Computed values

According to transition-state theory on RPBE//r2SCAN+rVV10, the reaction Br* + H* → HBr(g) (recombinative desorption) at neighbouring atoms of two dimers in one row (Si-Br and Si-H) on otherwise H-covered Si(001)-2×1 (2.36 nm² cell) (remark: r2SCAN+rVV10 missed its lab check on barriers; the products lie above the transition state) has a common logarithm of the reaction rate constant over the barrier (s⁻¹) at T = 400 °C of -5.5, a common logarithm of the reaction rate constant over the barrier (s⁻¹) at T = 600 °C of -1.0, a common logarithm of the reaction rate constant over the barrier (s⁻¹) at T = 800 °C of 1.8 and a common logarithm of the reaction rate constant over the barrier (s⁻¹) at T = 1000 °C of 3.7.
At the r2SCAN on HSE06 geometries level, the complex formed by substitutional Ge on the Si site and an O interstitial in low quartz (SiO₂) (charge -1, spin 1/2, about C1 symmetry, nucleus: O with 1 Si at 1.70 Å and 1 Ge at 1.91 Å, part of the defect and with the most spin) (remark: in a test radical the isotropic part was over 25% off the all-electron value) shows a ¹⁷O isotropic hyperfine coupling constant of -46.7 MHz and an A_dip(¹⁷O) (A∥ = A_iso + 2A_dip) of -90.1 MHz.